Calculated properties

Formula; Symmetry; Case; Theory; Remark; Result
γ-InSe (R3m) doped with P on 6.25% of the Se sites (1.1×10²¹ cm⁻³); -; bulk, neutral dopants in a periodic supercell, site with 3 In neighbors below the layer midplane (along z), pristine r2SCAN+rVV10 lattice constants, 3m site symmetry, SOC neglected; HSE06 on r2SCAN+rVV10 geometries; "not checked against measurements; another form is close in energy, and other methods may prefer it"; "dopant-induced VB edge shift (host-core reference) 0.320 eV; unfolded spectral weight of the valence band maximum 92 %; P character of the VBM 10 %; change in CBM energy due to doping, with the host atom cores as reference 0.104 eV; unfolded weight at the conduction band edge Ec 96 %; P contribution to the conduction band minimum 1.7 %"
alpha-GaN; -; aluminum incorporated on the gallium sublattice adjacent to a gallium vacancy, total spin moment of 2 μB in the +1 charge state and 3 μB in the 0 charge state, with a metastable structure in the +1 charge state; HSE; "may be a broken-symmetry spin state; the spin is unsure; such energies were too low in their lab check"; "Eem for electron capture at q = +1 (vertical, if radiative) 2.17 eV; E_opt (vertical), electron photoionization to the conduction band from charge 0 2.99 eV; vertical photoluminescence energy for hole capture at charge 0 0.22 eV; optical ionization energy (vertical) for hole detrapping from charge +1 1.05 eV"
rutile SnO2; -; scandium incorporated on the tin sublattice, charge 0, spin 1/2, about Cs symmetry, nucleus: Sn with 6 O at 2.00 to 2.16 Å, 2.16 Å from the atom with the most spin; DD-PBE0 on HSE06 geometries; the isotropic part lacks core polarization; "isotropic component of the tin-119 hyperfine tensor 117 MHz; anisotropic ¹¹⁹Sn hyperfine coupling constant b (A∥ = a + 2b) 4.73 MHz"
germanium (100)-(2×1) surface, dimer dangling bonds each saturated by one H; -; reaction Ge-H* + ZrCp(NMe2)3 → Ge-Zr(C5H5)(NMe2)2* + HNMe2 (ligand exchange on a hydrogen-ended surface), cell cross-section 1.28 nm² parallel to the surface; ωB97M-V//r2SCAN+rVV10; not checked against measurements; "adsorption energy before reaction, E(adsorbed) − E(separated) -0.80 eV; reaction energy from separated reactants to separated products -0.74 eV; energy change from separated reactants to products still adsorbed on the surface -1.35 eV; energy cost of desorbing the gaseous product from the surface 0.61 eV"
cubic zinc-blende ZnS with 33.3% of the cations substituted by Cd; -; stress-free, Zn32Cd16S48 SQS supercell, one configuration; r²SCAN; not checked against measurements; lattice parameter a 5.548 Å
MgO; Fm-3m; Ag on Mg's site, net spin 1 μB at charge +2 and 2 μB at charge +1; HISS; "the carrier changes its orbital on the way; such barriers missed their lab check, and real ones can be far lower"; "ΔEb for hole capture, q = +1 (classical, from potential energy curves along the configuration coordinate) 0.08 eV; Marcus activation energy for hole capture by the defect in charge state +1 0.09 eV"
precursor complex in the gas-phase ligand metathesis of MoI4 with SiH2Cl2 giving MoHI3 and SiHCl2I; -; on the triplet surface; PBE0-D3(BJ)//ωB97X-D3(BJ); not checked against measurements; enthalpy change from the free reactants at 298 K -12.5 kJ mol⁻¹
gas-phase dissociative electron attachment e⁻ + ScCl2(NHtBu) → ScCl2⁻ + NHtBu; -; -; B2GP-PLYP-D3(BJ)//ωB97X-D3(BJ); not checked against measurements; thermochemical threshold Eth(0 K) 2.78 eV
silicon (100) (clean p(2×2) buckled-dimer starting surface, added fluorine coverage 13.5 nm⁻²); -; one impact of a neutral 50 eV Ar atom, 0° incidence, aimed 0.1 Å from the midpoint of the widest opening between the uppermost atoms, line of flight 1.44 Å from a F atom lying 0.5 Å beneath the top and 0.89 Å from a Si atom lying 3.5 Å beneath the top, T_slab = 0 K, depths below the topmost host atom (negative above); r2SCAN molecular dynamics; one trajectory, not a mean; "kinetic energy of the substrate at t = 0.8 fs 0.00 eV; kinetic energy of the substrate at t = 5 fs 0.00 eV; kinetic energy of the substrate at t = 9.2 fs 0.00 eV; kinetic energy of the substrate at t = 13.4 fs 0.02 eV; kinetic energy of the substrate at t = 17.7 fs 0.46 eV; kinetic energy of the substrate at t = 22.2 fs 2.66 eV"
a-InGaZnO (In:Ga:Zn = 2:3:1); -; "H atom (neighbours Ga at 1.62 Å (which has 4 O), In at 2.27 Å (5 O); nearest O at 2.55 and 2.62 Å) at an O vacancy holding one H (charge -1; as H on metal; the missing O was bonded to 2 In and 2 Ga; nearest metals Ga at 1.8 Å, In at 2.4 Å, Ga at 2.5 Å, In at 3.1 Å and In at 3.3 Å)"; HSE06 on r2SCAN geometries; "such values missed their lab check, which had only other elements; a learned potential made the glass; it may ionize in a larger cell; metals trap two of the electrons, and in HSE06 such forms are almost never as stable as charge +1"; "nuclear quadrupole coupling constant C_Q of ²H 0.064 MHz; asymmetry ηQ of the quadrupole coupling tensor 0.18"
baddeleyite-type HfO2; -; lutetium incorporated on the hafnium sublattice adjacent to sulfur incorporated on the oxygen sublattice, charge 0, spin 1/2, on the O site with 3 Hf at a mean 2.08 Å, about C1 symmetry, nucleus: Hf with 6 O at 2.05 to 2.23 Å and 1 S at 2.44 Å, 2.44 Å from the atom with the most spin; r2SCAN on HSE06 geometries; this charge is never the stable one; Voronoi spin population of the atom 0.011 electrons
Al2O3-on-SiO2 dielectric stack on the (001) surface of silicon; -; "O atom (bonded to 2 Si at 1.62 to 1.64 Å with an angle of 157°; 1.6 Å from the defect's centre; 0.1 Å into the Si from the Si/SiO2 interface at the channel's upper face) at a Si dangling bond (backed by two Si and one O) (charge 0; spin moment 1 μB; 0.6 Å into the Si from the Si/SiO2 interface at the channel's upper face) in a stack"; r2SCAN ΔSCF on HSE06 geometries; "atoms' shifts narrowly missed their lab check; one small model of the interface; the mean of any spin-split line; includes this model's interface dipole"; shift in the oxygen 1s binding energy from its average in the interior of the amorphous SiO2 on the channel's upper face in the structure without the defect -1.41 eV
hexagonal TaSi2; P6222; V_Si–C complex, C with 5 Si and 5 Ta neighbors; PBEsol on rescaled r2SCAN geometries; not checked against measurements; "ZPE-uncorrected E_bind(C_i–vacancy) with attraction taken as positive 2.24 eV; C–vacancy binding energy (relative to interstitial C, positive for attraction, with r2SCAN ZPE correction) 2.34 eV"
N on O's site near the interface of amorphous Al2O3 on amorphous InGaZnO4; -; 1.4 Å into the amorphous Al2O3 from interface 2, at a site bonded to 3 Al; TASK; "one site in one model; a metastable level in HSE06; includes a wider rearrangement of the stack; not converged with the cell's size; an unsure charge correction; the same calculation in HSE06 missed its lab check"; (+4/+3) charge transition level above the a-InGaZnO4 VBM 2.11 eV
hexagonal MoP; P-6m2; V_Mo–B complex; RPBE on rescaled r2SCAN geometries; not checked against measurements; "base-10 logarithm of the number of vacancies per host atom needed to bind half of the boron atoms at 100 °C -11.3; base-10 logarithm of the number of vacancies per host atom needed to bind half of the boron atoms at 400 °C -6.8; base-10 logarithm of the number of vacancies per host atom needed to bind half of the boron atoms at 800 °C -4.6"
bare TiN(100); -; C atom (bonded to 3 H and B) of intact adsorbed BMe3, coverage 0.86 per nm²; r2SCAN ΔSCF on r2SCAN+rVV10 geometries; "not checked against measurements; the hole is probably overscreened in this small cell"; "core-level C 1s binding-energy shift (relative to C bonded to 3 H and B in gaseous BMe3, after adding the adsorbate-free surface's work function) -2.44 eV; final-state (screening) part of the C 1s shift (relative to C bonded to 3 H and B in gaseous BMe3, after adding the adsorbate-free surface's work function) -2.39 eV"
amorphous indium-zinc oxide (2:1 In:Zn); -; "Zn atom (neighbours O at 1.92, 1.96 and 2.01 Å; nearest metal In at 2.73 Å; 1.93 Å from the defect) at an O vacancy with one H 2.6 Å away (charge 0; as H on metal; the missing O was bonded to 3 In and 1 Zn; the metals nearest to the vacant site are In at 1.8 Å, Zn at 1.9 Å, In at 2.2 Å, In at 2.7 Å and In at 3.4 Å)"; HSE06 on r2SCAN geometries; "not checked against measurements; a learned potential made the glass; the structure isn't a minimum in HSE06; it may ionize in a larger cell; the isotropic part lacks core polarization; this form is never the stable one in HSE06"; "isotropic ⁶⁷Zn hyperfine coupling constant 146 MHz; principal ⁶⁷Zn HFCC (smallest in magnitude) 133 MHz; principal value of A(⁶⁷Zn) with the second-largest magnitude 139 MHz; largest-magnitude principal value of the ⁶⁷Zn hyperfine tensor 165 MHz"
outward hopping of H atoms at the RuAl(110) surface with Al/Ru termination; -; adsorbed hydrogen at 10.5 atoms per nm² (8 per cell), only the most loosely bound atom below the surface, moving from its most favorable site between 2.15 and 4.3 Å deep to the most favorable one at most 2.15 Å deep; BEEF-vdW on rescaled rev-vdW-DF2 geometries; not checked against measurements; overall barrier height excluding zero-point energy 0.19 eV
zincblende GaAs; F-43m; chlorine interstitial, charge state +1; r²SCAN; -; "nearest-neighbor Cl–As distance 2.23 Å; nearest-neighbor Cl–Ga distance 2.31 Å; 2nd shortest Cl-As interatomic distance around Cl 2.90 Å; d(Cl–Ga) for the 2nd–3rd nearest Ga atoms 3.12 Å"
the reactant complex of the gas-phase ligand exchange PtF6 + Ga(CH3)3 → Pt(CH3)F5 + Ga(CH3)2F; -; triplet; r2SCAN-D4//ωB97X-D3(BJ); "not checked against measurements; strong spin-orbit coupling is left out"; enthalpy change from the free reactants at 298 K -264.7 kJ mol⁻¹
FE Hf0.5Zr0.5O2(001) (Pca2_1) between Si-terminated CoSi2(001) plates with no voltage across them; -; 8 cation planes thick, ordered alloy, fluorite-type CoSi2 strained to fit the film, abrupt single-domain model, polarization counted from cubic fluorite, with 1/2 N added for each outermost cation at its top interface, polarized away from the top interface; RPBE on r2SCAN+rVV10 geometries; "the same calculation in HSE06 missed its lab check; the electrode is strained by up to 5.1%"; "electron Schottky barrier height with polarization pointing away from the interface 1.06 eV; n-type Schottky barrier with polarisation pointing towards the interface 1.37 eV; Φp (P pointing away from the interface) 3.06 eV; hole Schottky barrier height with polarization pointing toward the interface 2.76 eV"
Si3Ge (P-4m2) with Pb on 6.25% of the Ge sites (7.5×10²⁰ cm⁻³); -; ordered alloy, periodic array of neutral dopants, at the undoped r2SCAN lattice, no spin-orbit coupling; LAK on r2SCAN geometries; not checked against measurements; root-mean-square matrix element for electron scattering by dopants, multiplied by the cell volume, at wavevector transfer 0.57 Å⁻¹ and 0.21 eV from the band edge 22 eV Å³
reaction HCOOH* → HCO* + OH* on Ir(111) precovered with 1.9 (EtCp) per nm²; -; 1.61 nm² of surface per periodic cell; rev-vdW-DF2; -; "C–O distance in the transition state, breaking bond 1.91 Å; transition-state imaginary-mode wavenumber with immobile slab atoms, sign dropped 244 cm^-1; Bader charge on the adsorbate in the transition state (net) -0.69 e; ZPVE correction to the forward barrier height -0.02 eV"
amorphous In-Ga-Zn oxide (In:Ga:Zn = 3:2:1); -; "O atom (of a hydroxyl; neighbours Ga at 1.85 Å (which has 4 O), Zn at 2.18 Å (5 O); H at 0.972 Å; 0.97 Å from the defect) at interstitial H (charge +1; as a hydroxyl; nearest metals Ga at 2.4 Å, Zn at 2.5 Å, Ga at 3.1 Å, In at 3.2 Å and Zn at 3.7 Å), 1 eV broadening, energy scale calibrated to ZnO's measured peak"; r2SCAN with half a core hole; "such values missed their lab check; a learned potential made the glass"; "E_onset (O K-edge, σ = 0.25 Mb) 534.17 eV; O K-edge XAS intensity-weighted average energy (IWAE, 528–548 eV) 539.80 eV; O K-edge XAS peak position (only peak) 537.9 eV"